Computed values

RPBE//rev-vdW-DF2 gives the elementary step MoO₂Cl₂* → MoOCl₂* + O* on Cl-covered Mo(110) with 5.3 preadsorbed Cl atoms per nm² (A = 1.12 nm²) (remark: the layer rearranges into a higher form than its reference, and a lower one may exist; an adsorbed state may be short-lived; it may split as it lands) a forward activation barrier from the adsorbed reactant of 0.11 eV.

r2SCAN+rVV10//rev-vdW-DF2 predicts that cleavage of oxygen from surface-bound WO₂I, with WOI and O both staying adsorbed, on tetragonal WSi₂(112) terminated by silicon (remark: the same calculation in rev-vdW-DF2 missed its lab check; the saddle has no imaginary mode on a rigid slab) has a forward activation barrier from the adsorbed reactant of 1.27 eV.

r2SCAN+rVV10//rev-vdW-DF2 predicts that the elementary step Ru(C₂H₅)Cl₃* + * → RuCl₃* + C₂H₅* on Ru(0001) (remark: the same calculation in rev-vdW-DF2 missed its lab check; further bonds break past the saddle) has a forward activation barrier from the adsorbed reactant of 0.56 eV.

r2SCAN+rVV10//rev-vdW-DF2 gives MoO₂(NH)Cl(ad) → MoO₂NCl(ad) + H(ad) on β-Mo₂N(001) (Mo/N-terminated) (remark: the same calculation in rev-vdW-DF2 missed its lab check; the program warned about an electronic state) a forward activation barrier from the adsorbed reactant of 1.44 eV.

optB88-vdW//rev-vdW-DF2 gives AlH(CH₃)I* → AlHI* + CH₃* on Al-terminated Al₃Ta(110) (remark: the same calculation in rev-vdW-DF2 missed its lab check; the saddle has no imaginary mode on a rigid slab) a forward activation barrier from the adsorbed reactant of 0.88 eV and an energy of the activated complex relative to the reactant in the gas phase of -1.21 eV.

r2SCAN+rVV10//rev-vdW-DF2 gives *CH₃N → *CH₃ + *N over Co(0001) (remark: the same calculation in rev-vdW-DF2 missed its lab check) a forward activation barrier from the adsorbed reactant of 1.78 eV.

rev-vdW-DF2 gives the reaction Rh(CH2CHCH2)(CO)2* → Rh(CH2CHCH2)(CO)* + CO* on Rh(111) (remark: this method missed its lab check) a forward activation barrier from the adsorbed reactant of 0.25 eV and an energy of the activated complex relative to the reactant in the gas phase of -3.01 eV.

RPBE//rev-vdW-DF2 predicts that *CF₃C(O)CC(CF₃)O → *CF₂C(O)CC(CF₃)O + *F over Ir(211) has a forward activation barrier from the adsorbed reactant of 1.16 eV.